Simulation summary

C diffusion along the coincidence interface of Mo(110) with N-terminated wurtzite AlN(000-1) (matched at 6:5 surface cells, rotated by 19.5°, AlN strained by 1.4% and -0.6%) was studied in RPBE (remark: the same calculation in r2SCAN missed its lab check; an idealized interface; some host atoms leave their sites in the lowest form), where its interstitial C migration energy along [1̄11] equals 1.82 eV and its interstitial C migration energy along [11̄2] equals 1.82 eV.

diffusion of C along the coincidence interface between Cu(111) and Ti-terminated TiN(111) (matched at 4:3 surface cells, rotated by 30°, TiN strained by -2.4% and -2.4%) was studied in RPBE (remark: the same calculation in r2SCAN missed its lab check; an idealized interface), where its interstitial C migration energy along [1̄01] equals 0.84 eV and its interstitial C migration energy along [12̄1] equals 0.84 eV.

C transport along the Σ7 symmetric tilt grain boundary of fcc Ir (boundary plane (321), tilt axis [1̄11]) was studied in PBEsol (remark: the same calculation in r2SCAN missed its lab check), where its interstitial C migration energy along [1̄11] equals 0.67 eV and its interstitial C migration energy along [14̄5] equals 1.05 eV.